Task: estimate the r²SCAN+rVV10 shifted to the HSE06 gap result for SrLaO2At (#11).
Answer: long-wavelength index of refraction 2.01, optical permittivity ε_opt 4.05, 589 nm refractive index 2.07, birefringence Δn at long wavelengths 0.074, double refraction for 589 nm light 0.085 and constringence 23

Q: What does r²SCAN+U shifted to the HSE06 gap give for Mg14NiVO16 (Pmmm)?
A: The long-wavelength index of refraction is 1.74, the optical permittivity ε_opt is 3.03, the 589 nm refractive index is 1.76, the birefringence Δn at long wavelengths is 0.019, the double refraction for 589 nm light is 0.023 and the constringence is 49.

Task: estimate the r²SCAN shifted to the HSE06 gap result for Na2AmO2(BO3) (#63).
Answer: long-wavelength index of refraction 1.84, optical permittivity ε_opt 3.37, 589 nm refractive index 1.90, birefringence Δn at long wavelengths 0.254, double refraction for 589 nm light 0.253 and photon energy at which the direct absorption coefficient reaches 1 μm⁻¹ 2.58 eV

Q: What does r²SCAN+rVV10 shifted to the HSE06 gap give for BiSb3Te6 (#160)?
A: The long-wavelength index of refraction is 5.82, the optical permittivity ε_opt is 33.9, the 589 nm refractive index is 6.13, the birefringence Δn at long wavelengths is 0.459, the double refraction for 589 nm light is 1.783 and the photon energy at which the direct absorption coefficient reaches 1 μm⁻¹ is 0.72 eV.

Q: What does r²SCAN+U shifted to the HSE06 gap give for Fe4O5F3 (#1)?
A: The long-wavelength index of refraction is 2.47, the optical permittivity ε_opt is 6.08, the 589 nm refractive index is 2.43, the birefringence Δn at long wavelengths is 0.687, the double refraction for 589 nm light is 0.642 and the photon energy at which the direct absorption coefficient reaches 1 μm⁻¹ is 1.81 eV.

Task: estimate the r²SCAN shifted to the HSE06 gap result for Ba2HgTeO6 (C2/m).
Answer: long-wavelength index of refraction 2.10, optical permittivity ε_opt 4.40, 589 nm refractive index 2.19, birefringence Δn at long wavelengths 0.067, double refraction for 589 nm light 0.076 and photon energy at which the direct absorption coefficient reaches 1 μm⁻¹ 2.74 eV

Q: What does r²SCAN shifted to the HSE06 gap give for RbLiO (Pnma)?
A: The long-wavelength index of refraction is 1.69, the optical permittivity ε_opt is 2.86, the 589 nm refractive index is 1.73, the birefringence Δn at long wavelengths is 0.103, the double refraction for 589 nm light is 0.117 and the constringence is 27.

Q: What does r²SCAN+rVV10 shifted to the HSE06 gap give for La2Se3 (Pnma)?
A: The long-wavelength index of refraction is 2.79, the optical permittivity ε_opt is 7.80, the 589 nm refractive index is 3.21, the birefringence Δn at long wavelengths is 0.049, the double refraction for 589 nm light is 0.086 and the photon energy at which the direct absorption coefficient reaches 1 μm⁻¹ is 1.83 eV.

Task: estimate the r²SCAN+U shifted to the HSE06 gap result for CaZn3V4O12 (#2).
Answer: long-wavelength index of refraction 2.63, optical permittivity ε_opt 6.94, 589 nm refractive index 3.14, birefringence Δn at long wavelengths 0.223, double refraction for 589 nm light 0.408 and photon energy at which the direct absorption coefficient reaches 1 μm⁻¹ 2.28 eV

Q: What does r²SCAN shifted to the HSE06 gap give for Sr3TeO6 (R-3)?
A: The long-wavelength index of refraction is 1.76, the optical permittivity ε_opt is 3.10, the 589 nm refractive index is 1.79, the birefringence Δn at long wavelengths is 0.013, the double refraction for 589 nm light is 0.013 and the constringence is 46.

Q: What does r²SCAN+rVV10 shifted to the HSE06 gap give for ZrTe2S6 (#12)?
A: The long-wavelength index of refraction is 3.57, the optical permittivity ε_opt is 12.7, the 589 nm refractive index is 5.11, the birefringence Δn at long wavelengths is 0.919, the double refraction for 589 nm light is 2.363 and the photon energy at which the direct absorption coefficient reaches 1 μm⁻¹ is 1.55 eV.

Task: estimate the r²SCAN shifted to the HSE06 gap result for Cs2YPu3O12 (#12).
Answer: long-wavelength index of refraction 2.14, optical permittivity ε_opt 4.59, 589 nm refractive index 2.40, birefringence Δn at long wavelengths 0.196, double refraction for 589 nm light 0.552 and photon energy at which the direct absorption coefficient reaches 1 μm⁻¹ 2.30 eV

Q: What does r²SCAN shifted to the HSE06 gap give for Al2O3 (#36)?
A: The long-wavelength index of refraction is 1.53, the optical permittivity ε_opt is 2.35, the 589 nm refractive index is 1.54, the birefringence Δn at long wavelengths is 0.015, the double refraction for 589 nm light is 0.015 and the constringence is 68.
When Al2O3 (phase not stated) is measured, the electronic permittivity is 3.05. When Al2O3 (ruby, R-3c) is measured, the refractive index is 1.77 (ruby). When Al2O3 (sapphire, R-3c) is measured, the size of the birefringence is 0.008 (single crystal, at 1053 nm).

Task: estimate the r²SCAN shifted to the HSE06 gap result for Cs2AmF8 (#139).
Answer: long-wavelength index of refraction 1.61, optical permittivity ε_opt 2.59, 589 nm refractive index 1.71, birefringence Δn at long wavelengths 0.010, double refraction for 589 nm light 0.023 and photon energy at which the direct absorption coefficient reaches 1 μm⁻¹ 2.65 eV

Task: estimate the r²SCAN shifted to the HSE06 gap + SOC result for Mg2TeSe (R-3m).
Answer: long-wavelength index of refraction 2.62, optical permittivity ε_opt 6.86, 589 nm refractive index 2.85, birefringence Δn at long wavelengths 0.014, double refraction for 589 nm light 0.049 and photon energy at which the direct absorption coefficient reaches 1 μm⁻¹ 2.27 eV

Task: estimate the r²SCAN shifted to the HSE06 gap result for Al4GeS4 (Pa-3).
Answer: long-wavelength index of refraction 2.49, optical permittivity ε_opt 6.19, 589 nm refractive index 2.64, constringence 13, photon energy at which the direct absorption coefficient reaches 1 μm⁻¹ 3.70 eV and computed blueshift of the absorption onset from the bandgap 0.15 eV

Task: estimate the r²SCAN shifted to the HSE06 gap result for SrRh2O6 (P-31m).
Answer: long-wavelength index of refraction 3.51, optical permittivity ε_opt 12.3, 589 nm refractive index 2.34, birefringence Δn at long wavelengths 1.897, double refraction for 589 nm light 1.642 and photon energy at which the direct absorption coefficient reaches 1 μm⁻¹ 1.13 eV

Task: estimate the r²SCAN+rVV10 shifted to the HSE06 gap result for S2O5F2 (#114).
Answer: long-wavelength index of refraction 1.52, optical permittivity ε_opt 2.32, 589 nm refractive index 1.53, birefringence Δn at long wavelengths 0.043, double refraction for 589 nm light 0.044 and constringence 80

Task: estimate the r²SCAN+rVV10 shifted to the HSE06 gap result for Sr2CdP2 (Cmc21).
Answer: long-wavelength index of refraction 2.84, optical permittivity ε_opt 8.05, 589 nm refractive index 3.34, birefringence Δn at long wavelengths 0.032, double refraction for 589 nm light 0.114 and photon energy at which the direct absorption coefficient reaches 1 μm⁻¹ 1.87 eV

Q: What does r²SCAN+rVV10 shifted to the HSE06 gap give for KNaCdTe2 (I-4m2)?
A: The long-wavelength index of refraction is 2.44, the optical permittivity ε_opt is 5.93, the 589 nm refractive index is 2.79, the birefringence Δn at long wavelengths is 0.128, the double refraction for 589 nm light is 0.213 and the photon energy at which the direct absorption coefficient reaches 1 μm⁻¹ is 1.86 eV.

Task: estimate the r²SCAN shifted to the HSE06 gap result for LiRa2ReO6 (#225).
Answer: long-wavelength index of refraction 2.21, optical permittivity ε_opt 4.87, 589 nm refractive index 2.31, constringence 15, photon energy at which the direct absorption coefficient reaches 1 μm⁻¹ 3.65 eV and computed blueshift of the absorption onset from the bandgap 0.33 eV

Task: estimate the r²SCAN+rVV10 shifted to the HSE06 gap result for K2AgSb (#63).
Answer: long-wavelength index of refraction 2.65, optical permittivity ε_opt 7.04, 589 nm refractive index 3.45, birefringence Δn at long wavelengths 0.500, double refraction for 589 nm light 0.898 and photon energy at which the direct absorption coefficient reaches 1 μm⁻¹ 2.16 eV

Task: estimate the r²SCAN+rVV10 shifted to the HSE06 gap result for C10H16MoN6 (#2).
Answer: long-wavelength index of refraction 1.91, optical permittivity ε_opt 3.65, 589 nm refractive index 2.14, birefringence Δn at long wavelengths 0.391, double refraction for 589 nm light 0.844 and photon energy at which the direct absorption coefficient reaches 1 μm⁻¹ 2.14 eV

Task: estimate the r²SCAN shifted to the HSE06 gap result for Rb2BiSbO4 (#5).
Answer: long-wavelength index of refraction 1.93, optical permittivity ε_opt 3.72, 589 nm refractive index 2.00, birefringence Δn at long wavelengths 0.165, double refraction for 589 nm light 0.190 and constringence 18

Task: estimate the r²SCAN+rVV10 shifted to the HSE06 gap result for RaCaMgAs2 (#36).
Answer: long-wavelength index of refraction 2.85, optical permittivity ε_opt 8.12, 589 nm refractive index 3.43, birefringence Δn at long wavelengths 0.075, double refraction for 589 nm light 0.298 and photon energy at which the direct absorption coefficient reaches 1 μm⁻¹ 1.74 eV

Q: What does r²SCAN+rVV10 shifted to the HSE06 gap give for Na2HgI4 (#227)?
A: The long-wavelength index of refraction is 2.06, the optical permittivity ε_opt is 4.24, the 589 nm refractive index is 2.24, the photon energy at which the direct absorption coefficient reaches 1 μm⁻¹ is 2.27 eV, the computed blueshift of the absorption onset from the bandgap is 0.03 eV and the photon energy at which the direct absorption coefficient reaches 10 μm⁻¹ is 3.11 eV.

Q: What does r²SCAN shifted to the HSE06 gap give for Hg7P6Br4 (#14)?
A: The long-wavelength index of refraction is 2.77, the optical permittivity ε_opt is 7.68, the 589 nm refractive index is 3.09, the birefringence Δn at long wavelengths is 0.034, the double refraction for 589 nm light is 0.037 and the photon energy at which the direct absorption coefficient reaches 1 μm⁻¹ is 2.78 eV.

Task: estimate the r²SCAN+rVV10 shifted to the HSE06 gap result for Ba4N2HI (#166).
Answer: long-wavelength index of refraction 2.35, optical permittivity ε_opt 5.53, 589 nm refractive index 2.63, birefringence Δn at long wavelengths 0.015, double refraction for 589 nm light 0.045 and photon energy at which the direct absorption coefficient reaches 1 μm⁻¹ 2.29 eV

Q: What does r²SCAN+rVV10 shifted to the HSE06 gap give for C11H9NO4 (#4)?
A: The long-wavelength index of refraction is 1.76, the optical permittivity ε_opt is 3.09, the 589 nm refractive index is 1.81, the birefringence Δn at long wavelengths is 0.229, the double refraction for 589 nm light is 0.256 and the constringence is 21.

Task: estimate the r²SCAN shifted to the HSE06 gap result for Zn3SeS2 (#9).
Answer: long-wavelength index of refraction 2.35, optical permittivity ε_opt 5.51, 589 nm refractive index 2.46, birefringence Δn at long wavelengths 0.000, double refraction for 589 nm light 0.001 and constringence 16

Task: estimate the r²SCAN shifted to the HSE06 gap result for Gd2RuO6 (#15).
Answer: long-wavelength index of refraction 2.34, optical permittivity ε_opt 5.50, 589 nm refractive index 2.54, birefringence Δn at long wavelengths 0.142, double refraction for 589 nm light 0.198 and photon energy at which the direct absorption coefficient reaches 1 μm⁻¹ 2.35 eV

Task: estimate the r²SCAN+rVV10 shifted to the HSE06 gap result for FrTmHgSe3 (#63).
Answer: long-wavelength index of refraction 2.44, optical permittivity ε_opt 5.97, 589 nm refractive index 2.66, birefringence Δn at long wavelengths 0.216, double refraction for 589 nm light 0.313 and photon energy at which the direct absorption coefficient reaches 1 μm⁻¹ 2.36 eV